Simulation summary

hexafluoroacetylacetone (enol) adsorbed on Si(111), with one CH3 on each top Si atom, 0.87 intact molecules per nm² by ωB97M-V//r2SCAN+rVV10 (remark: not checked against measurements) => energy of adsorption, negative when adsorption is favorable -0.52 eV
CH3 on dmap-covered Al-terminated θ-CuAl2(001) (2.2 dmap per nm²), 1.83 nm² cell, dmap: 1-dimethylamino-2-propoxide by RPBE//rev-vdW-DF2 (remark: the same calculation in rev-vdW-DF2 missed its lab check on clean surfaces; the surface itself rearranges) => Ead (negative = bound) -1.52 eV